Simulation summary

## the gas-phase ion-pair formation e⁻ + OsI2 → OsI⁺ + I⁻ + e⁻
r2SCAN-D4//ωB97X-D3(BJ) results
remark: not checked against measurements
Eth (thermochemical, 0 K): 8.18 eV

## GeClI2 + Cl⁻ channel of DEA to gaseous GeCl2I2
B2GP-PLYP-D3(BJ)//ωB97X-D3(BJ) results
remark: not checked against measurements
Eth (thermochemical, 0 K): 0.04 eV

## gas-phase dissociative electron attachment e⁻ + Hf(OMe)3(SMe) → Hf(OMe)2(SMe) + OCH3⁻
ωB97M-V//ωB97X-D3(BJ) results
remark: not checked against measurements
Eth (thermochemical, 0 K): 3.73 eV

## the gas-phase dissociative ionization e⁻ + CH3CHF → C2H3F⁺ + H + 2 e⁻, parent molecule: 1-fluoroethyl radical
r2SCAN-D4//ωB97X-D3(BJ) results
remark: not checked against measurements
Eth (thermochemical, 0 K): 11.72 eV

## the gas-phase dissociative electron attachment e⁻ + AlMeI → AlI + CH3⁻
B2GP-PLYP-D3(BJ)//ωB97X-D3(BJ) results
remark: not checked against measurements
Eth (thermochemical, 0 K): 1.53 eV

## dissociative ionization of gaseous TaCl(NH2) into Ta(NH2) + Cl⁺ + 2 e⁻ by electron impact
CCSD(T)//ωB97X-D3(BJ) results
remark: not checked against measurements; a ground state's spin is unsure
Eth (thermochemical, 0 K): 17.85 eV

## electron-impact ion-pair formation from gas-phase MoCl(CO)2 producing MoCl(CO)⁻ and CO⁺
ωB97M-V//ωB97X-D3(BJ) results
remark: not checked against measurements; a ground state's spin is unsure
Eth (thermochemical, 0 K): 14.08 eV

## electron-impact ion-pair formation from gas-phase MoH2Cl2 giving rearranged MoH2Cl⁺ and Cl⁻
r2SCAN-D4//ωB97X-D3(BJ) results
remark: not checked against measurements
Eth (thermochemical, 0 K): 8.74 eV

## neutral loss of NCO on electron ionization of gaseous BCl2(NCO) (products: BCl2⁺ + NCO + 2 e⁻)
ωB97M-V//ωB97X-D3(BJ) results
remark: not checked against measurements
Eth (thermochemical, 0 K): 12.95 eV

## gas-phase dissociative electron attachment e⁻ + 2-C4F8 → CF3CFCFCF2 + F⁻, parent molecule: (E)-octafluoro-2-butene
r2SCAN-D4//ωB97X-D3(BJ) results
remark: not checked against measurements
Eth (thermochemical, 0 K): 1.34 eV

## gas-phase dissociative electron attachment e⁻ + TiCp(NMe2) → Ti(NMe2) + Cp⁻
B2GP-PLYP-D3(BJ)//ωB97X-D3(BJ) results
remark: not checked against measurements; a ground state's spin is unsure
Eth (thermochemical, 0 K): 2.62 eV

## B(PH3) + Cl⁻ channel of DEA to gaseous BCl(PH3)
CCSD(T)//ωB97X-D3(BJ) results
remark: not checked against measurements; a ground state's spin is unsure; the neutral has a lower form
Eth (thermochemical, 0 K): 1.31 eV